Simulation summary

r²SCAN molecular dynamics predicts that the recoil ejection of HfF4 from the surface of fluorinated monoclinic HfO2(-111), with 18.3 F per nm², then modified (O replaced by 2 F: 2.3 per nm²) (single trajectory, E$_{recoil}$ = 10.42 eV, whole-group kick of HfF$_4$ (shared ligands counted) outward along the normal, 3 Hf-F + 2 F-Hf anchoring bonds, Hf depth 1.52 Å below the highest atom, 1.31 nm² cell at 0 K) (remark: may be off, as the trajectory didn't conserve energy well) has a vertical displacement of HfF$_4$ at 20.04 fs of 0.55 Å, a vertical displacement of HfF$_4$ at 41.04 fs of 1.04 Å, a vertical displacement of HfF$_4$ at 65.04 fs of 1.52 Å, a vertical displacement of HfF$_4$ at 98.04 fs of 2.04 Å, a vertical displacement of HfF$_4$ at 142.74 fs of 2.52 Å and a vertical displacement of HfF$_4$ at 211.75 fs of 3.00 Å.